Calculated properties

1. monoclinic Ca3 P14 Si8 (P21/c): HSE ΔE_f -0.47 eV atom⁻¹
2. Li3Cr(PO4)2 (C2/m): Boltzmann equation in r2SCAN+U κ_C/(κ_P + κ_C) at room temperature (r2SCAN+U phonon BTE) 11.49 %, mean phonon Γ/ω at room temperature (r2SCAN+U BTE) 5.30 %
3. orthorhombic O3 Rh1 Y1 (Cmcm), temperature: 300: Boltzmann equation in PET-MAD, on a structure that the potential relaxed and DFT didn't average κ_L at room temperature (MLIP, BTE) 24.06 W m-1 K-1, lattice thermal conductivity (LTC) along the highest-LTC direction, MLFF-based BTE, 300 K 31.15 W m-1 K-1, Boltzmann-transport lattice thermal conductivity κ_l along the poorest-conducting direction at room temperature from a machine-learned force field 17.33 W m-1 K-1, ratio of maximum to minimum directional lattice thermal conductivity at room temperature from the Boltzmann transport equation with a machine learning interatomic potential 1.80, directionally averaged lattice thermal conductivity κ_L of the isotopically pure crystal at room temperature from the phonon BTE with an ML potential 24.10 W m-1 K-1, average phonon linewidth as a percentage of frequency at room temperature from a BTE calculation with a machine learning potential (MLP) 0.82 %
4. orthorhombic Ge1 Li2 O4 Zn1 (Pmn21): GGA-PBEsol pressure dependence of the mean index of refraction d⟨n⟩/dP 1.33 10⁻³ per GPa, largest stress-optical coefficient 3.68 per TPa, highest AO figure of merit for longitudinal acoustic waves 0.60 10⁻¹⁵ s³/kg, largest Brillouin scattering figure of merit n⁷p²/ρv 25.2 10⁻⁹ m² s/kg
5. NaBiSe2 (Fd-3m): r2SCAN+rVV10, Reuss's bound at 300 K B_R (300 K, r2SCAN) 39.2 GPa
6. orthorhombic Ga1 O4 V1 (Cmcm): r2SCAN+U bulk elastic modulus 112 GPa
7. rhombohedral Ge1 Sb1 Te3(0001) surface (R3m): r2SCAN+rVV10 surface formation energy 0.19 J/m2
8. monoclinic Al1 Ga2 Li1 Mg1 Te4 (P21/c): r2SCAN+rVV10 shear modulus G 17 GPa, Young's modulus of elasticity 46 GPa
9. rhombohedral ordered InSe0.5S0.5 (R3m): r2SCAN+rVV10 with the gap of HSE06, with independent particles optical constant k of the film at 248 nm 2.09, Re(ñ) of the film at 248 nm 2.91
10. Ba2Ca2Zn3As3F5 (P4/nmm): r²SCAN ΔE_f -2.51 eV atom⁻¹
11. rhombohedral Sb2 Sn2 Sr1 (R-3m): r²SCAN average volume per atom 32.8 Å^3/atom
12. trigonal Ba1 K2 Ni1 O8 V2 (P-3m1): HSE calculated bandgap energy 5.05 eV